Simulation summary

| compound | space group | case | method | remark | substitution energy E_sub [eV] |
|---|---|---|---|---|---|
| C (carbon) | - | P_C in a sheet, 1 in 32 | RPBE | doubtful: it includes the strain energy of another functional's geometry | 2.9 |
| Ti3Ni4 | No. 148 | Cu_Ni (12-fold site), 1 in 16 | GGA-PBE | - | 0.7 |
| CuZr2 | I4/mmm | Zn substituting for Cu, 1 in 9 | PET-OMat-S (machine-learned potential) | - | -0.1 |
| RuCuGa4 | No. 47 | Pt_Ru, 1 in 4 | WC | doubtful: it includes the strain energy of another functional's geometry | -1.0 |
| CdS | P63mc | I substituting for S (site 2 of 4), 1 in 24 | r²SCAN | doubtful: it includes the strain energy of another functional's geometry | 1.4 |
| VNb2CN2 | No. 187 | Sb_V, 1 in 4 | GGA-PBE | doubtful: it includes the strain energy of another functional's geometry | 6.3 |
| ordered In0.75Ga0.25S | No. 156 | Sn_In (site 3 of 3), 1 in 12 | revPBE+D3(BJ) | doubtful: it includes the strain energy of another functional's geometry | 1.2 |
| WSiO4 | No. 119 | Sb_W, 1 in 4 | GGA-PBE | - | 0.8 |